crystal & system & theory & smallest bond length d(C–C) [Å] & largest bond length d(C–C) [Å] & perpendicular height above the outermost heavy atom of the adsorbate-free substrate [Å] \\
\hline
β-Si3N4 (0001) with surface densities of 6.0 nm⁻² for NH2 and 6.0 nm⁻² for NH & C atom (in a molecule with no bond to the surface; bonded to 4 C; one of 2 alike) of intact adsorbed 2,2,6,6-tetramethyl-3,5-heptanedione (enol), coverage 0.67 per nm² & r2SCAN+rVV10 & 1.53 & 1.54 & 3.5 \\